| Crystal | Space group | System | Method | Remark | Result |
|---|---|---|---|---|---|
| HfTe2 | P-3m1, trigonal | freestanding sheet, 2-layer slab | r2SCAN meta-GGA | - | density of states within about 0.2 eV of the Fermi level 0.209 states/eV per atom |
| Al4B2P5N | P1 | - | DFT (PBE) | - | mean distance from B to its nearest neighbour 1.771 Å |
| Pd2Rh(100) surface | C2/m, monoclinic | film 13.5 angstroms in thickness | DFT (PBE) | - | mean distance to the nearest neighbour 2.706 Å; distance between the film's outermost nuclei 11.36 Å; shortest distance between two atoms 2.650 Å |
| HLaS(100) surface | P4/nmm, tetragonal | film 16.3 angstroms in thickness | HSE06@PBE | - | calculated smallest direct gap 1.423 eV |
| Ga2PSb | P-4m2, tetragonal | Ge_Ga (site 4 of 5), 12.5% Ge substitution | DFT-LDA | - | calculated gap between filled and empty levels 0.000 eV |
| CuPt-ordered As2GaIn(11-20) surface | R3m, rhombohedral | film 8.3 angstroms in thickness | PBE+D3(BJ) | - | electron affinity 3.89 eV |
| ZrScBC2 | Cmcm | - | LAK | - | density of states within about 0.4 eV of the Fermi level 0.199 states/eV per atom |
| GaAl5P2As4 | Cm | neutral Al vacancy (site 2 of 3), 36-atom cell | r2SCAN meta-GGA | doubtful: the moment doesn't fit the electron count, so bands are partly filled on this k-mesh | net spin moment of the cell 2.408 μB; largest spin moment on one atom 0.236 μB |
| ReS4Sn | P-6m2, hexagonal | Sb_S (next to 3 Re), on 1 of 16 sublattice sites | MACE-MPA-0 (machine-learned potential) | doubtful: it includes the strain energy of another functional's geometry | substitution energy 0.81 eV |
| fluorite-type H2Ti(111) surface | - | film 12.8 angstroms in thickness | r2SCAN meta-GGA | - | work function 4.07 eV |
| HfNTi(100) surface | Pmn21, orthorhombic | film 6.3 angstroms in thickness | DFT (PBE) | - | surface energy 2.37 J/m2 |
| AgTcO4 | I41/a | (001) surface, 8.3 Å film | DFT-LDA | - | mean distance to the nearest neighbour 1.826 Å; distance between the film's outermost nuclei 7.486 Å; shortest distance between two atoms 1.702 Å |
| diamond cubic Si | Fd-3m | (001) surface, 4.1 Å film, hydrogen-capped | AM05 | - | ionization energy 5.51 eV |
| spinel CdSe4Y2 | Fd-3m, cubic | - | r2SCAN meta-GGA | - | volume 28.9 Å³/atom |
| CaH2O2 | P-3m1 | sheet, 1 layer | DFT-LDA | - | ionization energy 5.16 eV |
| CdHgMg2STe3 | Pmm2, orthorhombic | - | DFT (PBE) | - | density 4.951 g/cm³; mean distance to the nearest neighbour 2.675 Å; lattice constant a 4.549 Å; lattice constant b 9.114 Å; lattice constant c 6.282 Å; mean distance from Hg to its 4 nearest neighbours 2.777 Å |